First-principles data

compound & symmetry & case & theory & remark & formation enthalpy [eV per atom] & experimental value \\
\hline
AgCu$_2$BiSe$_4$ & I$\bar{4}$2m & - & PBEsol & - & -0.11 & - \\
PbSn$_2$ZnTe$_4$ & P2/m & - & r²SCAN & - & -0.27 & - \\
ordered Hf$_{1.5}$Ti$_{0.5}$CTe & P$\bar{3}$m1 & - & PBEsol & - & -0.90 & - \\
ordered SnS$_{0.75}$Te$_{0.25}$ & Cmmm & - & PET-MAD-S 1.6 (machine-learned potential) & - & -0.35 & - \\
Re$_3$Pt$_{12}$Co & P4/mmm & - & r²SCAN+rVV10 & doubtful: it includes the strain energy of another functional's geometry & 0.03 & - \\
Cs$_2$NaIrCl$_6$ & Fm$\bar{3}$m & - & AM05 & doubtful: it includes the strain energy of another functional's geometry & -1.33 & - \\
Ca$_3$MgZn$_3$ & Imm2 & - & PET-OMAD-S (machine-learned potential) & - & -0.17 & - \\
Sr$_3$Cd$_2$P$_4$ & C2/m & - & PET-MAD-S 1.6 (machine-learned potential) & - & -0.98 & - \\
LaAu2O4 & I41/a & - & PBEsol & - & -1.40 & - \\
ScHfFeGe$_2$ & C2/m & - & AM05 & doubtful: it includes the strain energy of another functional's geometry & -0.70 & - \\
LuIn$_4$ & P2$_1$/m & - & r²SCAN & doubtful: it includes the strain energy of another functional's geometry & -0.28 & - \\
ordered Ba$_{1.5}$Sr$_{0.5}$GeO$_4$ & Amm2 & - & HSE06 & - & -2.45 & - \\
SbTeO & I4/mmm & - & PBEsol & - & -0.63 & - \\
PrAgAl3 & I4mm & - & PBEsol & - & -0.37 & - \\
ZrSn$_5$Ga$_2$O$_2$ & Amm2 & - & r²SCAN & - & -0.44 & - \\
Cu3P & Pm-3m & - & PBEsol & - & 0.35 & Cu3P (P63cm): formation enthalpy = -30.82 kcal/mol (298 K) \\
NbRh$_2$ & I4/mmm & - & HSE06 & - & -0.41 & - \\
AgCu$_8$ & I4/mmm & - & PET-OMat-S (machine-learned potential) & - & 0.04 & - \\
SnCu$_2$SbBi$_2$ & Cm & - & PBEsol & - & 0.08 & - \\
Bi5As4Te & Immm & - & rSCAN & doubtful: it includes the strain energy of another functional's geometry & 0.01 & - \\
Cd5Hg2Se7 & R3m & - & r²SCAN & - & -0.60 & - \\
Au4Si & I-42m & - & PET-OMat-S (machine-learned potential) & - & -0.04 & - \\
Ge3Cl4Br2 & P-3m1 & - & SCAN+rVV10 & - & -0.83 & - \\
PbAu$_2$SiSe$_4$ & I222 & - & PBEsol & doubtful: it relaxed to a cell whose proportions differ from the given one's by over 8% & -0.25 & - \\
Sc$_3$Hf$_2$TaRu$_6$ & Cmmm & - & r²SCAN+rVV10 & - & -0.76 & - \\
Cs2TiF2Cl4 & C2/m & - & r²SCAN & - & -2.61 & - \\
Ba$_2$CdSb$_2$ & Cmc2$_1$ & - & LDA & doubtful: it includes the strain energy of another functional's geometry & -0.89 & - \\
Y$_2$Ir$_2$Co & Immm & - & TPSS & - & -0.55 & - \\
Ga3AlBSb5 & R3m & - & PBEsol & - & 0.08 & - \\
Sc$_2$RuPt & Fm$\bar{3}$m & - & rSCAN & doubtful: it includes the strain energy of another functional's geometry & -1.03 & - \\
Hf3Fe2Ni & I4/mmm & I4/mmm order with 56% unlike pairs & PBEsol & - & -0.36 & - \\
C2H3AuClN & P21/m & - & HSE06+D3(BJ) & doubtful: it includes the strain energy of another functional's geometry & -0.06 & - \\